Simulation summary

[r2SCAN+rVV10] tetragonal (P42/nmc) ZrO2 with Sr on 3.12% of the cation sites and compensating vacancies on 1.56% of the O sites, clamped to the polar phase's (001) plane at -2% biaxial strain, in its own lowest orientation, one quasi-random Zr31SrO63 cell: mean Born effective charge of Sr = 2.64 e, mean Born effective charge of Zr = 5.42 e, mean Born effective charge of O = -2.71 e
[r2SCAN+rVV10] Pca2₁ Hf0.5Zr0.5O2 with 3.12% Sr on cation sites, compensated by vacancies on 1.56% of O sites, (001) film at -1% biaxial strain, one quasi-random Zr16Hf15SrO63 cell: mean Born effective charge of Sr = 2.66 e, mean Born effective charge of Hf = 5.23 e, mean Born effective charge of Zr = 5.30 e, mean Born effective charge of O = -2.63 e
[r2SCAN+rVV10] monoclinic (P21/c) HfO2 with Sr on 3.12% of the cation sites and compensating vacancies on 1.56% of the O sites, clamped to the polar phase's (111) plane at -1% biaxial strain, in its own lowest orientation, one quasi-random Hf31SrO63 cell (remark: the monoclinic phase is strongly distorted): mean Born effective charge of Sr = 2.69 e, mean Born effective charge of Hf = 5.15 e, mean Born effective charge of O = -2.58 e